First-principles data

ScOI in Pmmn | r2SCAN+rVV10 | heat of formation: -2.81 eV per atom
Li1 Ni1 O4 Sb1 in Pmc2₁ | r2SCAN+U | heat of formation: -1.70 eV per atom
HfW₂Re intermetallic in Fm-3m | r2SCAN meta-GGA | heat of formation: -0.03 eV per atom
LiSbTeSe in R3m | r2SCAN meta-GGA | heat of formation: -0.60 eV per atom
holmium vanadium boride (HoVB₄) in P6/mmm | GGA-PBEsol | heat of formation: -0.76 eV per atom
orthorhombic GeS in Pnma | r2SCAN+D4 | heat of formation: -0.28 eV per atom; vs experimental value: formation enthalpy = -69 kJ/mol (298 K)
Na2CdBr4 in Cmmm | r2SCAN+rVV10 | heat of formation: -1.47 eV per atom
lanthanum aluminum nitride (LaAlN₂) in Pna2₁ | r2SCAN meta-GGA | heat of formation: -1.47 eV per atom
barium magnesium iridium oxide (Ba₂MgIrO₆) in Fm-3m | r2SCAN meta-GGA | heat of formation: -2.31 eV per atom
sodium niobium oxide (Na₃NbO₄) in I-43m | r2SCAN+rVV10 | heat of formation: -2.47 eV per atom
Y3AgCuAuTe6 in P3 | HSE06 hybrid DFT | heat of formation: -1.08 eV per atom
CaThV2O8 in I-4 | GGA-PBEsol | heat of formation: -3.01 eV per atom
titanium nitride (Ti₄N₃) in Pm-3m | r2SCAN meta-GGA | heat of formation: -1.66 eV per atom
Ba2SrC6F5 in P63/mmc | r2SCAN meta-GGA | heat of formation: -2.25 eV per atom
thorium iridium sulfide (Th₆IrS₄) in Cmcm | r2SCAN meta-GGA | heat of formation: -1.63 eV per atom
Tb₂Al intermetallic in P6₃/mmc | GGA-PBEsol | heat of formation: -0.27 eV per atom
Tc₇Ir intermetallic in P-6m2 | r2SCAN meta-GGA | heat of formation: -0.12 eV per atom
LuOsSi3 in I4mm | r2SCAN meta-GGA | heat of formation: -0.54 eV per atom
Ti₃Zn₄Al₅ intermetallic in Pmmm | r2SCAN meta-GGA | heat of formation: -0.41 eV per atom
barium platinum antimonide (Ba₄PtSb₂) in I-42d | r2SCAN+rVV10 | heat of formation: -1.13 eV per atom
YbRu2Ir2Sb12 in C2/m | r2SCAN meta-GGA | heat of formation: -0.42 eV per atom
Co2 I5 N2 Ti9 in P-4m2 | r2SCAN meta-GGA | heat of formation: -0.85 eV per atom
K1 Mg4 O12 P3 in Pnnm | r2SCAN meta-GGA | heat of formation: -2.82 eV per atom
In3 N1 O3 in R-3m | r2SCAN meta-GGA | heat of formation: -1.31 eV per atom
Li4Cu3 in P6/mmm | r2SCAN meta-GGA | heat of formation: -0.01 eV per atom
Ge1 O5 Sb2 in Cmc2₁ | PBE0 | heat of formation: -1.39 eV per atom
dysprosium magnesium germanide (Dy₂MgGe₂) in P4/mbm | r2SCAN meta-GGA | heat of formation: -0.88 eV per atom
zinc beryllium telluride (ZnBe₅Te₆) in P3m1 | r2SCAN meta-GGA | heat of formation: -0.46 eV per atom
rock-salt YTe | DFT-LDA | heat of formation: -1.42 eV per atom
LiTi4N4 in I4/mmm | GGA-PBEsol | heat of formation: -1.66 eV per atom
KAsP2O7 in C2/c | r2SCAN meta-GGA | heat of formation: -2.09 eV per atom
tantalum molybdenum boride (Ta₅Mo₄B₂) in Cmmm | r2SCAN meta-GGA | heat of formation: -0.44 eV per atom